Crystal & Symmetry & System & Theory & Remark & Result \\
\hline
amorphous Si₃N₄ terminated with 4.3 F and 4.3 NH per nm² & - & surface N atom (bonded to H and 2 Si, and to Zr of the adsorbate; 0.8 Å below the adsorbate-free surface's top heavy atom) beside intact adsorbed ZrCl4, surface concentration Γ = 0.86 nm⁻² & r2SCAN on r2SCAN+rVV10 geometries & one small patch, and a learned potential made the glass; the surface is metastable, as it has a lower form & Q_Bader of N (ground state) -1.95 e; net Bader charge of the core-ionized nitrogen atom, core-hole charge included -1.58 e \\
amorphous oxide of In and Zn in the atomic ratio 1:2 & - & O atom (bonded to 1 In and 3 Zn; 3.06 Å from the defect) at an O vacancy with one H 4.2 Å away (charge -1; as H on metal; the missing O was bonded to 2 In and 2 Zn; the metals nearest to the vacant site are In at 1.6 Å, Zn at 2.0 Å, Zn at 2.5 Å, In at 3.1 Å and Zn at 3.3 Å) & r2SCAN & not checked against measurements; a learned potential made the glass; it may ionize in a larger cell; metals trap two of the electrons, and in HSE06 such forms are almost never as stable as charge +1; without the cell's charged background, about 0.2 eV higher per unit of positive charge; with the core hole its sign may differ & initial-state contribution to the O 1s binding energy shift from the average over O atoms in the defect-free film 0.01 eV; O 1s binding energy shift without final-state effects, relative to the same atom in the absence of the defect -0.05 eV \\
1st TS of Sn-O scission in SnO₂ wet etching (etchant H₃PO₄, water solvent, cluster model Sn(OH)₃-OSn(OH)₃) & - & 3 further explicit waters, etchant at 1 mol/L, a path on which the metal first binds the new group; at this point: Sn-O forms and H transfer & ωB97M-V/SMD//B3LYP-D4 & the vibrations don't confirm a saddle & Wiberg bond order (WBO) of the tin–oxygen bond to the leaving group 0.48 \\
monoclinic HfO₂ & - & C–Ca defect pair (CO–CaHf), charge -1, spin 1/2, on the O site with 3 Hf at a mean 2.08 Å, about C1 symmetry, nucleus: O with 4 Hf at 2.11 to 2.23 Å, 2.69 Å from the atom with the most spin & PBEsol on HSE06 geometries & - & a_iso(¹⁷O) -4.77 MHz; anisotropic ¹⁷O hyperfine coupling constant b (A∥ = a + 2b) -2.04 MHz; e²qQ/h for ¹⁷O -0.83 MHz; N↑ − N↓ in the atom's Voronoi cell 0.014 electrons \\
germanium and tin co-doped ZrO₂, antipolar orthorhombic phase (Pbca), at 3.12% and 3.12% of cation sites, respectively & - & zero stress, one Zr₃₀GeSnO₆₄ special quasirandom structure (SQS) & HSE06 on r2SCAN+rVV10 geometries & not checked against measurements & relative energy with respect to the ferroelectric Pca2_1 phase 13.6 meV per formula unit \\
gas-phase reaction Si(OMe)3(O2CH) → Si(OMe)3 + O2CH & - & - & a collision-limit estimate on CCSD(T)//PBE0-D3(BJ) & not checked against measurements; a large T1 diagnostic; the program warned about an electronic state & log10(k∞,max/s⁻¹) at 200 °C -40.6; log10(k∞,max/s⁻¹) at 300 °C -30.1; log10(k∞,max/s⁻¹) at 400 °C -22.8 \\
luzonite Ga3AlAs4 & P-43m & Ru on Ga's site, an ordered alloy & HSE06 & a charge may not be stable & minimum stable charge q_min -2 e \\
Al6Re & Cmcm & 0.2 at.% excess Al & PBEsol + dilute-defect thermodynamics & the same calculation in r2SCAN missed its lab check on diffusion in compounds; a lower path may exist; may not be converged with the cell's size & Ea^eff (V_Re, a axis, 300 °C), formation + migration 4.18 eV \\
rutile TiO₂ & P4₂/mnm, #136 & Al–Ga defect pair (AlTi–GaTi), charge -1, spin 1/2, about C1 symmetry, nucleus: Ga with 6 O at 1.94 to 2.06 Å, part of the defect, 2.06 Å from the atom with the most spin & DD-PBE0 on HSE06 geometries & this charge is never the stable one; the isotropic part lacks core polarization & gallium-69 contact hyperfine constant -52.2 MHz; ⁶⁹Ga anisotropic hyperfine parameter b (A∥ = a + 2b) -0.73 MHz \\
a-In–Ga–Zn–O with cation ratio In:Ga:Zn = 2:3:1 & - & In atom (bonded to 6 O; to 5 O without the defect; 3.83 Å from the defect) at an O vacancy (charge +2; the missing O was bonded to 1 In and 2 Ga; nearest metals In at 2.0 Å, Ga at 2.3 Å, Ga at 2.5 Å, Ga at 3.5 Å and Ga at 3.7 Å) & LAK on r2SCAN geometries & such values missed their lab check, which had only other elements; a learned potential made the glass; includes a lasting rearrangement of the glass & nuclear quadrupole interaction constant C_Q(¹¹⁵In) -219 MHz \\
cubic diamond (C) & - & substitutional Li impurity (LiC), charge +1, spin 1, about C3v symmetry, nucleus: C with 4 C at 1.54 to 1.57 Å, 4.45 Å from the atom with the most spin, mean of 3 alike & HSE06 & may be spin-contaminated & isotropic ¹³C hyperfine coupling constant -7.90 MHz; anisotropic ¹³C HFC A_aniso (A∥ = A_iso + 2A_aniso) -1.68 MHz; N↑ − N↓ in the atom's Voronoi cell -0.026 electrons; site-projected net spin of s character (PAW sphere) -0.003 electrons; net p-electron spin within the atom's projector augmented-wave sphere -0.018 electrons \\
second transition state for cleavage of the In–As bond in the InAs cluster model In(OH)₂(H₂O)-AsH₂ by OH⁻ in water & - & 2 further explicit waters, etchant at 1 mol/L, hydrolysis; at this point: H transfer & ωB97M-V/SMD//B3LYP-D4 & - & Wiberg bond order (WBO) of the indium–arsenic bond to the leaving group 0.04; IAO charge on the central In atom 1.56 e; intrinsic atomic orbital (IAO) charge of the departing arsenic -0.38 e \\
H/Ge(110) surface, H-covered everywhere but the reaction site & - & reaction F* + H* → HF(g) (recombinative desorption) at two top atoms that face each other across a trough (Ge-F and Ge-H), 1.36 nm² surface cell & r2SCAN+rVV10 & this method missed its lab check on barriers; no saddle was found & barrier height 2.09 eV \\
(2×2)-O/Ru(0001) (0.25 ML, hcp hollow) & - & surface Ru atom (bonded to 9 Ru, and to Cl and W of the adsorbate; 1.1 Å below the adsorbate-free surface's top heavy atom) beside reacted WCl6 (split into Cl4W (on O and Ru) and 2 × Cl (on Ru)), surface concentration Γ = 0.99 nm⁻² & r2SCAN on r2SCAN+rVV10 geometries & other products may be lower & Q_Bader of Ru (ground state) 0.05 e; net Bader charge of the core-ionized ruthenium atom, core-hole charge included -0.23 e \\
CF₂CCHCCF(ads) → CCCHCCF₂(ads) + F(ads) on Al/Cu-terminated θ-CuAl₂(101) & - & - & rev-vdW-DF2 & the surface itself rearranges & F-C separation at the saddle point for the dissociating bond 1.59 angstrom; ν‡ (magnitude of the imaginary frequency, fixed slab) 190 1/cm; net Bader charge on the adsorbate in the activated complex -2.80 e; zero-point energy contribution to the forward activation barrier -0.03 eV \\
additional B atom in a-W₂N & - & averaged over the simulated samples, no tunneling contribution & RPBE + harmonic transition-state theory on rescaled r2SCAN geometries and vibrations & not checked against measurements; the glass itself settled at a site, which makes this unsure; a most stable site has a host atom moved to another place, and a lower one may have been missed; a cell of the glass isn't fully settled; the settled glass's own saddles weren't calculated, which makes the barrier unsure; for H in metallic glasses such barriers are mostly above the measured ones; a learned potential made the glass; may be off by several orders of magnitude & decimal logarithm of diffusivity D in m²·s⁻¹ at T = 25 °C -55.6; decimal logarithm of diffusivity D in m²·s⁻¹ at T = 100 °C -45.7; decimal logarithm of diffusivity D in m²·s⁻¹ at T = 400 °C -28.3 \\